## α-quartz SiO2 (P3221), C on Si's site next to Ge on Si's site, charge -1, spin 1/2, about C1 symmetry, nucleus: O with 1 Si at 1.60 Å and 1 Ge at 1.81 Å, 1.81 Å from the atom with the most spin
DD-PBE0 on HSE06 geometries results
remark: this charge is never the stable one
isotropic ¹⁷O hyperfine coupling a: -56.2 MHz
axial ¹⁷O hyperfine coupling b (A∥ = a + 2b): -5.85 MHz
quadrupole coupling eQVzz/h of ¹⁷O: -6.21 MHz
net spin on the atom (in its Voronoi cell): 0.036 electrons

## rutile (TiO2), missing oxygen atom, charge 0, spin 1, about C1 symmetry, nucleus: O with 3 Ti at 1.87 to 2.03 Å, 2.03 Å from the atom with the most spin, the lower in isotropic coupling's size of 2 such
PBEsol on HSE06 geometries results
isotropic ¹⁷O hyperfine coupling a: 1.84 MHz
axial ¹⁷O hyperfine coupling b (A∥ = a + 2b): -0.82 MHz
net spin on the atom (in its Voronoi cell): 0.009 electrons

## cubic In2O3, copper replacing indium, charge +1, spin 3/2, on the In site with 6 O at a mean 2.18 Å, about C1 symmetry, nucleus: O with 1 Cu at 2.08 Å and 3 In at 2.16 to 2.22 Å, 2.08 Å from the atom with the most spin
DFT-HSE06 results
remark: the ground state is unsure
isotropic ¹⁷O hyperfine coupling a: -14.4 MHz
axial ¹⁷O hyperfine coupling b (A∥ = a + 2b): -8.85 MHz
quadrupole coupling eQVzz/h of ¹⁷O: -2.92 MHz
field-gradient asymmetry η: 0.51
net spin on the atom (in its Voronoi cell): 0.152 electrons
net s spin on the atom (in its PAW sphere): 0.006 electrons

## cubic Y2O3 (Ia-3), N on O's site, charge 0, spin 1/2, about C1 symmetry, nucleus: O with 4 Y at 2.26 to 2.32 Å, 2.94 Å from the atom with the most spin
DFT-HSE06 results
isotropic ¹⁷O hyperfine coupling a: -3.83 MHz
axial ¹⁷O hyperfine coupling b (A∥ = a + 2b): -3.34 MHz
quadrupole coupling eQVzz/h of ¹⁷O: -0.88 MHz
field-gradient asymmetry η: 0.56
net spin on the atom (in its Voronoi cell): 0.019 electrons
net s spin on the atom (in its PAW sphere): 0.001 electrons

## MgO (#225), oxygen divacancy, charge +1, spin 1/2, about D2h symmetry, nucleus: O with 6 Mg at 2.05 to 2.12 Å, 2.09 Å from the atom with the most spin, mean of 4 alike
DD-PBE0 on HSE06 geometries results
isotropic ¹⁷O hyperfine coupling a: -6.46 MHz
axial ¹⁷O hyperfine coupling b (A∥ = a + 2b): -1.67 MHz
quadrupole coupling eQVzz/h of ¹⁷O: -0.37 MHz
net spin on the atom (in its Voronoi cell): 0.010 electrons

## m-HfO2, oxygen divacancy, charge -1, spin 1/2, on the O site with 4 Hf at a mean 2.20 Å and the O site with 4 Hf at a mean 2.20 Å, about Ci symmetry, nucleus: O with 3 Hf at 2.04 to 2.13 Å, 3.69 Å from the atom with the most spin, mean of 2 alike
DFT-HSE06 results
isotropic ¹⁷O hyperfine coupling a: -3.31 MHz
axial ¹⁷O hyperfine coupling b (A∥ = a + 2b): -0.54 MHz
quadrupole coupling eQVzz/h of ¹⁷O: -0.65 MHz
field-gradient asymmetry η: 0.48
net spin on the atom (in its Voronoi cell): 0.016 electrons
net p spin on the atom (in its PAW sphere): 0.002 electrons

## α-Al2O3 (R-3c), Mg on Al's site next to interstitial H, charge +2, spin 1, about C1 symmetry, nucleus: O with 4 Al at 1.88 to 2.03 Å, 4.47 Å from the atom with the most spin
DFT-HSE06 results
isotropic ¹⁷O hyperfine coupling a: -11.9 MHz
axial ¹⁷O hyperfine coupling b (A∥ = a + 2b): -13.6 MHz
quadrupole coupling eQVzz/h of ¹⁷O: -1.08 MHz
field-gradient asymmetry η: 0.87
net spin on the atom (in its Voronoi cell): 0.156 electrons
net s spin on the atom (in its PAW sphere): 0.004 electrons

## ZrHfO4 (#7), oxygen–zirconium divacancy, polar orthorhombic phase, Hf and Zr in alternate (001) planes, charge -3, spin 1/2, on the O site with 1 Hf and 2 Zr at a mean 2.11 Å, about C1 symmetry, nucleus: O with 1 Zr at 1.92 Å and 1 Hf at 2.00 Å, 4.85 Å from the atom with the most spin
DD-PBE0 on HSE06 geometries results
isotropic ¹⁷O hyperfine coupling a: -9.32 MHz
axial ¹⁷O hyperfine coupling b (A∥ = a + 2b): -1.35 MHz
quadrupole coupling eQVzz/h of ¹⁷O: -0.89 MHz
net spin on the atom (in its Voronoi cell): 0.035 electrons

## beta-Ga2O3 (#12), carbon replacing oxygen neighboring fluorine replacing oxygen, charge 0, spin 1/2, on the O site with 3 Ga at a mean 1.91 Å and the O site with 3 Ga at a mean 1.87 Å, about C1 symmetry, nucleus: O with 3 Ga at 1.87 to 1.93 Å, 3.04 Å from the atom with the most spin
r²SCAN on HSE06 geometries results
remark: this charge is never the stable one; in a test radical the isotropic part was over 25% off the all-electron value
isotropic ¹⁷O hyperfine coupling a: -6.27 MHz
axial ¹⁷O hyperfine coupling b (A∥ = a + 2b): -2.43 MHz

## rutile GeO2 (#136), copper replacing germanium, charge -1, spin 1, about D2h symmetry, nucleus: O with 2 Ge at 1.84 to 1.86 Å and 1 Cu at 1.94 Å, 1.94 Å from the atom with the most spin, mean of 4 alike
PBEsol on HSE06 geometries results
isotropic ¹⁷O hyperfine coupling a: -28.9 MHz
axial ¹⁷O hyperfine coupling b (A∥ = a + 2b): -12.5 MHz
quadrupole coupling eQVzz/h of ¹⁷O: 8.22 MHz
net spin on the atom (in its Voronoi cell): 0.146 electrons

## m-ZrO2, carbon interstitial, charge +3, spin 1/2, about C1 symmetry, nucleus: O with 1 C at 1.39 Å and 3 Zr at 2.26 to 2.32 Å, 1.39 Å from the atom with the most spin
PBEsol on HSE06 geometries results
remark: this charge is never the stable one
isotropic ¹⁷O hyperfine coupling a: -19.4 MHz
axial ¹⁷O hyperfine coupling b (A∥ = a + 2b): -12.5 MHz
quadrupole coupling eQVzz/h of ¹⁷O: -7.03 MHz
net spin on the atom (in its Voronoi cell): 0.074 electrons

## wurtzite ZnO (#186), indium replacing zinc neighboring a missing zinc atom, charge +1, spin 1, about Cs symmetry, nucleus: O with 4 Zn at 1.96 to 1.98 Å, 3.02 Å from the atom with the most spin, mean of 2 alike
DFT-HSE06 results
isotropic ¹⁷O hyperfine coupling a: -1.90 MHz
axial ¹⁷O hyperfine coupling b (A∥ = a + 2b): -2.76 MHz
quadrupole coupling eQVzz/h of ¹⁷O: -0.56 MHz
field-gradient asymmetry η: 0.31
net spin on the atom (in its Voronoi cell): 0.029 electrons
net s spin on the atom (in its PAW sphere): 0.001 electrons